DFT results

formula; space group; functional; result; observed
NiAs-type IrSn; P6_3/mmc; r²SCAN; "a 3.994 Å; cell length c 5.642 Å; D_calc 13.25 g/cm³; average nearest-neighbour interatomic distance 2.703 Å; shortest Sn–neighbor distance in the first coordination shell 2.703 Å; maximum distance from Sn to its first-shell neighbors 2.703 Å"; a = 3.99 Å (NiAs type)
Hg2Pb3S4Te; R3m; GGA-PBEsol; calculated energy gap 0.00 eV; -